| formula | system | method | remark | E_B(W 4f7/2) (E_F = 0, calibrated to one experimental line) [eV] | W 4f7/2 CLS relative to the substrate component [eV] | initial-state part of BE(W 4f7/2) − BE(substrate W 4f7/2) [eV] | relaxation contribution to the W 4f7/2 chemical shift with respect to the substrate peak [eV] |
|---|---|---|---|---|---|---|---|
| clean W(110) | surface W atom (bonded to 10 W, and to C of the adsorbate; 0.1 Å above the adsorbate-free surface's top heavy atom; one of 2 alike) beside reacted CO2 (split into CO (on W) and O (on W)), adsorption density 0.88 nm⁻² | r²SCAN ΔSCF on r²SCAN+rVV10 geometries | its lab check passed, but had no case like this; other products may be lower | 31.23 | -0.16 | -0.12 | -0.04 |